DFT results

HISS gives V_O near the orthorhombic Hf0.5Zr0.5O2(100)/amorphous SiO2 interface (d = 3.0 Å from interface 1, in the o-Hf0.5Zr0.5O2 region) (remark: one site in one model; the same calculation in HSE06 missed its lab check) a transition level above valence band of orthorhombic Hf0.5Zr0.5O2 (+1/0) of 4.85 eV, a transition level above valence band of orthorhombic Hf0.5Zr0.5O2 (0/-1) of 5.81 eV and a transition level above valence band of orthorhombic Hf0.5Zr0.5O2 (-1/-2) of 6.08 eV. ωB97M-V/SMD//B3LYP-D4 gives the aqueous oxidation of the Si-Si bond of SiF3-SiH2CH3 (a cluster model of carbon-doped silicon) by H2O2 (multistep oxidation in 1 M etchant with 3 extra explicit solvent waters) (remark: this method missed its lab check) an electronic energy of the reactant complex relative to the separated reactants of -25.4 kJ/mol, an electronic energy of the first transition state relative to the separated reactants (Si-O forms and H transfer) of -12.6 kJ/mol, an electronic energy of the intermediate relative to the separated reactants (adduct) of -19.6 kJ/mol, an electronic energy of the second transition state relative to the separated reactants (Si-O forms, Si-Si breaks, O-O breaks and H transfer) of 10.2 kJ/mol and an electronic energy of the product complex relative to the separated reactants of -600.9 kJ/mol. r2SCAN+rVV10 gives the etch step (*Si)3SiCl + H2O(g) → (*Si)3Si(OH) + HCl(g) (H2O replacing Cl) on Si(111) surface with each topmost Si atom bonded to one Cl atom (cell area 1.15 nm²) (remark: its k-points omit Γ, so the gap may be too wide) a highest occupied level of the slab (before the step, relative to vacuum) of -6.03 eV, a lowest unoccupied level of the slab (before the step, relative to vacuum) of -4.71 eV, a highest occupied level of the slab (after the step, with any gaseous product gone, relative to vacuum) of -5.92 eV and a lowest unoccupied level of the slab (after the step, with any gaseous product gone, relative to vacuum) of -4.60 eV. transition-state theory on r2SCAN+rVV10 predicts that the etch step CH2F2(g) → CH2F (on 1 Hf and 1 O) + F (on 2 Hf), with the surface's Hf-O parted (CH2F2 breaking its C-F bond) on HfO2(001) (monoclinic phase, bare surface) (1.06 nm² supercell) (remark: not checked against measurements; the surface is metastable, as it has a lower form) has a log10 of the rate of crossing the barrier in s⁻¹ (from the gas at 1 Torr, per free site, 250 °C) of -0.7, a log10 of the rate of crossing the barrier in s⁻¹ (from the gas at 1 Torr, per free site, 600 °C) of 0.4, a log10 of the rate constant of crossing the barrier in s⁻¹ (from the adsorbed state, 25 °C) of -4.1, a log10 of the rate constant of crossing the barrier in s⁻¹ (from the adsorbed state, 250 °C) of 2.9 and a log10 of the rate constant of crossing the barrier in s⁻¹ (from the adsorbed state, 600 °C) of 6.7. HSE06+D3(BJ) predicts that interstitial O near the interface of amorphous HfO2 on monolayer MoS2 (5.5 Å into the amorphous HfO2 from interface 1, bonded to 1 Hf + 1 O at charge +1, bonded to 3 Hf at charge -2) (remark: one site in one model) has a net spin moment (charge state +1) of 1 μB, a length of the O atom's shortest bond, to O (charge state +1) of 1.343 Å, an intrinsic atomic orbital (IAO) charge of the O atom (charge state +1) of -0.13 e and a largest Hirshfeld spin of one atom, on O (charge state +1) of 0.59 μB. r2SCAN ΔSCF on r2SCAN+rVV10 geometries gives a surface Ti atom (bonded to 5 N, and to N of the adsorbate; 0.2 Å above the adsorbate-free surface's top heavy atom) beside the adsorbed product of the step Zr(NMe2)4 → Zr(NMe2)3* + NMe2* on clean TiN(100) (at a coverage of 0.86/nm²) (remark: its lab check passed, but had no case like this; the program warned about the relaxation's electronic state; its calibration, in a metal, may not carry over; the product may have lower forms) a core-level Ti 2p3/2 binding energy (from the Fermi level, calibrated to one measured line) of 455.24 eV. ωB97M-V/C-PCM//B3LYP-D4 gives the wet chemical oxidation of the Si-Ge bond in SiGe (cluster model SiH2(GeH3)-GeH3) by aqueous H2O2 (multistep oxidation in 1 M etchant with 6 extra explicit solvent waters) (remark: this method missed its lab check; a structure keeps a stray imaginary mode) a Gibbs energy of the product complex relative to the separated reactants (25 °C) of -380.0 kJ/mol. harmonic transition-state theory on rev-vdW-DF2 predicts that the reaction Hf(CH3O)(MeCp)2(CH3)* → Hf(cyclo[C(CH2)CHCHCHCH])(CH3O)(MeCp)(CH3)* + H* on Hf/N-terminated HfN(100) (remark: this method missed its lab check on barriers) has a log10 of the forward rate constant in s⁻¹ (200 °C) of 1.3, a log10 of the forward rate constant in s⁻¹ (300 °C) of 3.1, a log10 of the forward rate constant in s⁻¹ (400 °C) of 4.4 and a log10 of the reaction probability per collision from the gas (300 °C) of 0.0. LAK on r2SCAN geometries predicts that an O atom (bonded to 4 In; 3.98 Å from the defect) at interstitial H (charge -1; as a hydroxyl; nearest metals In at 2.5 Å, In at 2.7 Å, In at 2.7 Å, In at 2.7 Å and In at 2.8 Å) in a-In-Ga-O (cation ratio In:Ga = 2:1) (remark: such values missed their lab check; a learned potential made the glass; metals trap two of the electrons, and in HSE06 such forms are almost never as stable as charge +1; includes a lasting rearrangement of the glass) has a quadrupole coupling C_Q of ¹⁷O of 2.00 MHz. DFT (r2SCAN) predicts that an In atom (bonded to 4 O; 3.80 Å from the defect) at an O vacancy with one H 2.1 Å away (charge -1; as H on metal; the missing O was bonded to 3 In; the metals nearest to the vacant site are In at 1.8 Å, In at 2.1 Å, In at 2.5 Å, In at 3.7 Å and In at 3.7 Å) in amorphous phase of In-Ga-Zn-O with 3:1:2 cation stoichiometry (remark: not checked against measurements; a learned potential made the glass; the structure isn't a minimum in HSE06; it may ionize in a larger cell; metals trap two of the electrons, and in HSE06 such forms are almost never as stable as charge +1; without the cell's charged background, about 0.2 eV higher per unit of positive charge; with the core hole its sign may differ) has an initial-state In 1s binding-energy shift (relative to its element's mean in the defect-free film) of 0.12 eV and an initial-state In 1s binding-energy shift (relative to the same atom without the defect) of 0.04 eV. DD-PBE0 on HSE06 geometries gives the magnesium-magnesium pair (MgB–MgB) in hexagonal BN (defect charge -1, spin quantum number S = 1/2, quasi-C1 symmetry, lattice fixed at experiment) (remark: this charge is never the stable one) a net spin on all the B atoms of 0.01 electrons, a net spin on all the Mg atoms of 0.01 electrons and a net spin on all the N atoms of 0.98 electrons. DFT (r2SCAN) gives an In atom (bonded to 6 O; 3.45 Å from the defect) at an O vacancy holding one H (charge +1; as H on metal; the missing O was bonded to 3 In and 1 Zn; nearest metals In at 2.0 Å, Zn at 2.3 Å, In at 2.4 Å, In at 2.5 Å and Zn at 2.8 Å) in amorphous phase of In-Ga-Zn-O with 2:1:3 cation stoichiometry (remark: such values missed their lab check, which had only other elements; a learned potential made the glass) a quadrupole coupling C_Q of ¹¹⁵In of -227 MHz and a field-gradient asymmetry η of 0.47. rev-vdW-DF2 gives S/ScSi(010) (Sc-terminated surface) (c shortest, b longest, 1.7 S atoms per nm², ground-state site) (remark: this method missed its lab check on pure metals) an adsorption energy (S taken from gaseous H2S minus H2, negative if exothermic) of -2.27 eV. DFT (LDA) gives rock salt Al0.67Sc0.33N with Ca on 2.08% of the cation sites and Ti on 2.08% of the cation sites (stress-free, one quasi-random Al30Sc16TiCaN48 cell) (remark: not checked against measurements) a lattice constant a of 4.197 Å. rev-vdW-DF2 gives an ordered monolayer of the thiol C8H18S (R-SH → RS* + H*, R = octyl, H* on a surface anion) on clean RuO2(110) surface (3.4 molecules/nm², 2 per cell) (remark: not checked against measurements; r2SCAN+rVV10's magnetism here may be an artefact; without spin, though the layer may be magnetic) a reaction energy per molecule (from the uncoated surface and the gas, negative if favourable) of -2.65 eV and a reaction energy per area (from the uncoated surface and the gas, negative if favourable) of -9.0 eV/nm². r2SCAN-D4//ωB97X-D3(BJ) gives the gas-phase dissociative ionization e⁻ + WCl5(OtBu) → WCl4(OtBu)⁺ + Cl + 2 e⁻ (remark: not checked against measurements) a thermochemical threshold energy at 0 K of 10.11 eV.